DFT results

Task: estimate the r²SCAN result for MoBe2ZnN4 in Pmn21.
Answer: E_f -0.70 eV atom⁻¹

Task: estimate the r²SCAN result for CoRh2Ge in I4/mmm.
Answer: E_f -0.29 eV atom⁻¹

Q: What does r2SCAN+rVV10 give for PrAs in P4/mmm?
A: The E_f is -1.30 eV atom⁻¹.
In experiments on PrAs (NaCl structure, Fm-3m), the formation enthalpy is -73.4 kcal/mol.

Q: What does r²SCAN give for MnCuLiS2 in I212121?
A: The E_f is -0.94 eV atom⁻¹.

Task: estimate the vdW-DF3-opt2 result for CdI2-type HfS2.
Answer: E_f -1.64 eV atom⁻¹

Q: What does r²SCAN give for WTa3C2 in P3m1?
A: The E_f is -0.53 eV atom⁻¹.

Q: What does r²SCAN give for Tm3SiN in Cmcm?
A: The E_f is -1.16 eV atom⁻¹.

Q: What does r2SCAN+U give for KFeBr3 in Pnma?
A: The E_f is -1.32 eV atom⁻¹.

Task: estimate the r²SCAN result for InCu2HfY in P42/mnm.
Answer: E_f -0.33 eV atom⁻¹

Task: estimate the r²SCAN result for ZnAgSi3As5 in P1.
Answer: E_f -0.12 eV atom⁻¹

Task: estimate the r2SCAN+rVV10 result for Fe2Se2Cl15 in P-1.
Answer: E_f -0.70 eV atom⁻¹

Q: What does GGA-PBE give for RhNb6Ge in Pm-3?
A: The E_f is -0.27 eV atom⁻¹.

Q: What does GGA-PBE give for NaSr2RuO6 in P21/c?
A: The E_f is -1.83 eV atom⁻¹.

Task: estimate the r²SCAN result for Ta2SrO6 in P4/mmm.
Answer: E_f -3.25 eV atom⁻¹

Q: What does r²SCAN give for VCoBa3NaO8 in P3m1?
A: The E_f is -2.56 eV atom⁻¹.

Q: What does rev-vdW-DF2 give for Na2PdS2 in Cmc21?
A: The E_f is -0.89 eV atom⁻¹.

Task: estimate the r2SCAN+rVV10 result for MnGeTe2 in R-3m.
Answer: E_f -0.25 eV atom⁻¹

Task: estimate the r²SCAN result for Ag2MgGd in Fm-3m.
Answer: E_f -0.25 eV atom⁻¹

Task: estimate the r2SCAN+rVV10 result for HgPb4S5 in Amm2.
Answer: E_f -0.57 eV atom⁻¹

Q: What does GGA-PBE give for ilmenite FeTiO3 in R-3?
A: The E_f is -2.20 eV atom⁻¹.
Experiment gives it a formation enthalpy of -1233.3 kJ/mol, or -2.5564 eV/atom (ilmenite, 298 K).

Q: What does r2SCAN+rVV10 give for Ta3In2Cl9 in C2/m?
A: The E_f is -1.42 eV atom⁻¹.

Task: estimate the GGA-PBEsol result for VFeTe in F-43m.
Answer: E_f -0.12 eV atom⁻¹

Task: estimate the optB86b-vdW result for LiOH in P4122.
Answer: E_f -1.62 eV atom⁻¹
When LiOH (tetragonal, P4/nmm) is measured, the formation enthalpy is -484.9 kJ/mol, or -1.675 eV/atom (298 K).

Task: estimate the r²SCAN result for OsLuGe in P-62m.
Answer: E_f -0.43 eV atom⁻¹

Task: estimate the r2SCAN+U result for Tc2V3F14 in P-1.
Answer: E_f -2.72 eV atom⁻¹

Task: estimate the r2SCAN+rVV10 result for ZnLa2Rb2S5 in P3m1.
Answer: E_f -1.88 eV atom⁻¹

Q: What does r²SCAN give for SnPtGd in P-62m?
A: The E_f is -1.14 eV atom⁻¹.

Task: estimate the GGA-PBEsol result for Ga3NiCo4Fe2 in R-3m.
Answer: E_f -0.25 eV atom⁻¹

Task: estimate the r2SCAN+U result for FeMnYSrO6 in P-1.
Answer: E_f -2.70 eV atom⁻¹

Q: What does r²SCAN give for Pb2O3 in R-3?
A: The E_f is -1.08 eV atom⁻¹.
When Pb2O3 (P21/c) is measured, the formation enthalpy is -491.7 kJ/mol, or -1.019 eV/atom (298 K).

Q: What does GGA-PBE give for V3B2O8 in C2/m?
A: The E_f is -2.20 eV atom⁻¹.

Task: estimate the GGA-PBE result for ZnLa2BaO5 in I4/mcm.
Answer: E_f -2.79 eV atom⁻¹